Crystal & Space group & Case & Method & Remark & Result \\
\hline
PbBi intermetallic & - & (001) thin film, approximately 13 Å thick & GGA-PBEsol & - & lattice constant a 4.532 Å; mean distance to the nearest neighbour 3.124 Å; height between the outermost atoms 10.68 Å \\
CaEu intermetallic & P-6m2 & - & MACE-MPA-0 (machine-learned potential) & - & bulk modulus 15 GPa \\
CdZnTe2 & P3m1 & (11-20) surface, 4.5 Å film & PBE+D3 & - & ionization energy 5.55 eV \\
SnGeSi4 & P-1 & neutral silicon-on-germanium antisite, pure-element reservoirs, 36-atom supercell & r²SCAN & doubtful: it includes the strain energy of another functional's geometry & formation energy 0.03 eV \\